Simulation summary

When Ta at an interstitial site (Ta(i)) in monoclinic HfO2 (in its lowest form at each charge) is calculated with r2SCAN (remark: not checked against measurements), the trace of the relaxation volume tensor for q = -1, EF at the VBM is 16.5 Å^3, the relaxation volume for q = -1, EF at the CBM is 15.6 Å^3, the strain derivative of the defect formation energy, dE_f/dε, for biaxial tension in the (001) plane, q = -1, EF at the VBM is -306 meV/% and the dE_f/dε (uniaxial stress ∥ [100], tensile ε > 0, q = -1, EF = E_VBM) is -191 meV/%.